Calculations on the reaction CH* → C* + H* on Ni/Si-terminated NiSi(111) precovered with 7.8 Si per nm² (lateral cell area: 1.16 nm²) with optB88-vdW//rev-vdW-DF2 (remark: the same calculation in rev-vdW-DF2 missed its lab check on clean surfaces' barriers) yield a transition-state destabilisation relative to the clean surface, both energies referenced to the gas (positive = less stable) of 0.06 eV.